Computed values

HSE06 predicts that Sc_Ga in Ga2Se2Te (space group I41md) (1-in-12 replacement) has a computed widest gap near the Fermi level of 2.535 eV and a computed gap between filled and empty levels of 2.535 eV.
HSE06 predicts that CdZn3S3Se (space group P3m1) has a computed widest gap near the Fermi level of 1.772 eV and a computed gap between filled and empty levels of 1.772 eV.